Crystal	Symmetry	Method	Result
Cs2SrNpO6	Fm-3m	r2SCAN	average net Bader charge per Cs atom 0.86 e; average net Bader charge per Sr atom 1.65 e; average net Bader charge per Np atom 2.91 e; average net Bader charge per O atom -1.05 e
Nd3WO6(BO3)	P63	r2SCAN	average net Bader charge per Nd atom 2.29 e; average net Bader charge per W atom 3.10 e; average net Bader charge per B atom 2.39 e; average net Bader charge per O atom -1.37 e
LiCoPO₄ (lithium cobalt phosphate)	C2/c	r2SCAN+U	average net Bader charge per Li atom 0.91 e; average net Bader charge per Co atom 1.48 e; average net Bader charge per P atom 3.87 e; average net Bader charge per O atom -1.56 e
TiW7	Im-3m	r2SCAN	average net Bader charge per Ti atom 1.27 e; average net Bader charge per W atom -0.18 e
wurtzite cadmium oxide	-	r2SCAN	average net Bader charge per Cd atom 1.21 e; average net Bader charge per O atom -1.21 e
BaCuF₅ (barium copper fluoride)	C2/m	r2SCAN	average net Bader charge per Ba atom 1.75 e; average net Bader charge per Cu atom 1.73 e; average net Bader charge per F atom -0.70 e
Mg₂Pt₃O₈ (magnesium platinum oxide)	R-3m	r2SCAN	average net Bader charge per Mg atom 1.77 e; average net Bader charge per Pt atom 1.59 e; average net Bader charge per O atom -1.04 e
Li₃MnPtO₆ (lithium manganese platinum oxide)	C2	r2SCAN	average net Bader charge per Li atom 0.91 e; average net Bader charge per Mn atom 1.96 e; average net Bader charge per Pt atom 1.73 e; average net Bader charge per O atom -1.07 e
SrTeO₃ (strontium tellurite)	Pnma	r2SCAN	average net Bader charge per Sr atom 1.66 e; average net Bader charge per Te atom 2.26 e; average net Bader charge per O atom -1.31 e
Ba₃AcIr₂O₉ (barium actinium iridium oxide)	P6₃/mmc	r2SCAN	average net Bader charge per Ba atom 1.61 e; average net Bader charge per Ac atom 2.22 e; average net Bader charge per Ir atom 1.81 e; average net Bader charge per O atom -1.19 e
Li₂CaHfF₈ (lithium calcium hafnium fluoride)	I-4	r2SCAN	average net Bader charge per Li atom 0.92 e; average net Bader charge per Ca atom 1.70 e; average net Bader charge per Hf atom 2.94 e; average net Bader charge per F atom -0.81 e
TlAgUS₃ (thallium silver uranium sulfide)	Cmcm	r2SCAN+rVV10	average net Bader charge per Tl atom 0.65 e; average net Bader charge per Ag atom 0.30 e; average net Bader charge per U atom 2.09 e; average net Bader charge per S atom -1.01 e